DFT results

Q: What does transition-state theory on HSE06-D3(BJ)//r2SCAN+rVV10 give for RuO4 adsorbed on a-Si₃N₄ with 4.3 F/nm² and 4.3 NH/nm² (1.16 nm² cell, gas at 10 Pa) (remark: not checked against measurements; one patch of a glass that a learned potential made; the slab has a lower form)?
A: The common logarithm of the fraction of sites occupied by the intact molecule at equilibrium at 250 °C, disregarding reactions is -6.0.